We ran r2SCAN+rVV10 on a surface Si atom (bonded to 2 Si and 4 Ti, and to W of the adsorbate; 0.1 Å above the adsorbate-free surface's top heavy atom; one of 2 alike) beside reacted WCl6 (split into Cl3W (on Si and Ti) and 3 × Cl (on Ti)) on TiSi$_{2}$(001) (Strukturbericht C54, clean surface) (coverage 0.64 per nm²) (remark: the thin slab distorts; the surface is metastable, as it has a lower form; other products may be lower) and found that its minimum Si–Si bond length is 2.56 Å, its longest Si-Si bond distance is 2.57 Å, its minimum Si–Ti bond length is 2.61 Å, its longest Si–Ti bond is 2.79 Å and its Si–W(ads) bond length is 2.45 Å.